Simulation summary

crystal  space group  system  theory  remark  result
calcium ferrite-type magnesium aluminate  Pnma  Li at the Mg position  r2SCAN with HSE06 band edges  further charges may be stable  unpaired electron number in the q = 0 state 1; unpaired electron number in the q = -1 state 0.00
orthorhombic BaSi₆N₈  Imm2  P at the N position, direct coordinates 0.22 0 0.54, Wyckoff symbol 4c  r2SCAN with HSE06 band edges  further charges may be stable  unpaired electron number in the q = +1 state 1; unpaired electron number in the q = 0 state 0.00
wurtzite beryllium selenide  -  native Be interstitial  r2SCAN with HSE06 band edges  -  unpaired electron number in the q = +2 state 0.00; unpaired electron number in the q = +1 state 1; unpaired electron number in the q = 0 state 0.00; unpaired electron number in the q = -1 state 1; unpaired electron number in the q = -2 state 0.00
Cu2MgSiSe4  Pmn21  Cr on Mg's site  r2SCAN with HSE06 band edges  further charges may be stable  unpaired electron number in the q = 0 state 4; unpaired electron number in the q = -1 state 5
orthorhombic HgBeS₂  Pna2₁  Eu at the Hg position  r2SCAN with HSE06 band edges  -  unpaired electron number in the q = +1 state 6; unpaired electron number in the q = 0 state 7
rhombohedral LaMg₃Bi₃  R-3  Ni at the Mg position  r2SCAN+rVV10 with HSE06 band edges  -  unpaired electron number in the q = 0 state 2; unpaired electron number in the q = -1 state 1; unpaired electron number in the q = -2 state 0.00
HT-clinoenstatite magnesium metasilicate  -  Mg-on-Si antisite  r2SCAN with HSE06 band edges  -  unpaired electron number in the q = +1 state 1; unpaired electron number in the q = 0 state 0.00; unpaired electron number in the q = -1 state 1; unpaired electron number in the q = -2 state 0.00
orthorhombic Mg₂AsN₃  Cmc2₁  Li at the Mg position  r2SCAN with HSE06 band edges  further charges may be stable  unpaired electron number in the q = 0 state 1; unpaired electron number in the q = -1 state 0.00